{"compound": "orthorhombic Ca₂SnSe₄(0 1 0)", "space_group": "Pbam", "system": "5.8 Å film", "method": "DFT (PBEsol)", "electron affinity [eV]": 4.20}
{"compound": "orthorhombic RbVO₃(0 1 0)", "space_group": "Pbcm", "system": "5.7 Å film", "method": "DFT (PBEsol)", "electron affinity [eV]": 3.17}
{"compound": "orthorhombic In₃Al₂PAs₄(1 0 0)", "space_group": "Imm2", "system": "8.3 Å film", "method": "DFT (PBEsol)", "electron affinity [eV]": 4.10}
{"compound": "monoclinic Mg₂Cd₂HgS₅(0 1 0)", "space_group": "Cm", "system": "8.2 Å film", "method": "r2SCAN meta-GGA", "electron affinity [eV]": 3.98}
{"compound": "Mg2ZnO3", "space_group": "Cmc21", "system": "(110) surface, 9.8 Å film", "method": "PBEsol+D3(BJ)", "electron affinity [eV]": 3.42}
{"compound": "KCuCl2", "system": "(11-20) film, about 10 Å thick (on the ordered crystal's own axes), with Rb for the outermost K", "method": "r2SCAN meta-GGA", "electron affinity [eV]": 1.77}
{"compound": "MgAg2GeTe4", "space_group": "I-42m", "system": "(100) surface, 15.8 Å film", "method": "DFT (PBEsol)", "electron affinity [eV]": 5.11}
{"compound": "tetragonal Ba₄SbBiO(1 0 0)", "space_group": "I4mm", "system": "10.4 Å film", "method": "HSE06 hybrid DFT", "electron affinity [eV]": 1.74}
{"compound": "trigonal TlNiGaF₆(112̄0)", "space_group": "P312", "system": "10.4 Å film", "method": "r2SCAN+rVV10", "electron affinity [eV]": 4.16}
{"compound": "monoclinic GaAl₃N₂P₂(0 1 0)", "space_group": "Cm", "system": "8.6 Å film", "method": "r2SCAN meta-GGA", "electron affinity [eV]": 3.67}
{"compound": "NaAlP₂Se₆", "system": "substitutional As impurity at the P site in a sheet, 12.5% As", "method": "MS0", "electron affinity [eV]": 3.82}
{"compound": "Lu2Zr2O7", "space_group": "C2/m", "system": "(110) surface, 10.9 Å film", "method": "HISS", "electron affinity [eV]": 2.42}
{"compound": "Cs2SeF4Cl2", "space_group": "I4/m", "system": "(101) surface, 17.4 Å film", "method": "DFT (PBEsol)", "electron affinity [eV]": 2.94}
{"compound": "SrAuP", "space_group": "P213", "system": "(001) surface, 9.8 Å film", "method": "HLE16", "electron affinity [eV]": 3.81}
{"compound": "orthorhombic SrMgH₄(0 1 0)", "space_group": "Cmc2₁", "system": "13.3 Å film", "method": "DFT (PBEsol)", "electron affinity [eV]": 2.28}
{"compound": "orthorhombic P₄N₆O(0 1 0)", "space_group": "Pnnm", "system": "3.4 Å film", "method": "HSE06 hybrid DFT", "electron affinity [eV]": 4.54}
{"compound": "cubic Na₃NbSe₄(0 0 1)", "space_group": "I4̄3m", "system": "18.4 Å film", "method": "r2SCAN meta-GGA", "electron affinity [eV]": 4.36}
{"compound": "orthorhombic MgZn₂S₂Te(1 0 0)", "space_group": "Imm2", "system": "10.0 Å film", "method": "r2SCAN meta-GGA", "electron affinity [eV]": 3.27}
{"compound": "Lu2ZrO5", "space_group": "Cmcm", "system": "(110) surface, 7.6 Å film", "method": "DFT (PBEsol)", "electron affinity [eV]": 1.97}
{"compound": "tetragonal HgP₂(0 0 1)", "space_group": "P4₃2₁2", "system": "4.9 Å film", "method": "HSE06 hybrid DFT", "electron affinity [eV]": 3.26}
{"compound": "monoclinic InGaAl₂P₂Sb₂(0 1 0)", "space_group": "Cm", "system": "8.3 Å film", "method": "DFT (PBEsol)", "electron affinity [eV]": 3.87}
{"compound": "orthorhombic CdHg₂SeTe₂(1 0 0)", "space_group": "Imm2", "system": "11.3 Å film", "method": "HSE06 hybrid DFT", "electron affinity [eV]": 4.34}
{"compound": "monoclinic Na₂Cu₂ZrS₄(0 0 1)", "space_group": "C2/m", "system": "6.5 Å film", "method": "r2SCAN meta-GGA", "electron affinity [eV]": 2.41}
{"compound": "tetragonal Sc₂InN₃(1 0 0)", "space_group": "P4/nmm", "system": "9.6 Å film", "method": "vdW-DF2", "electron affinity [eV]": 3.64}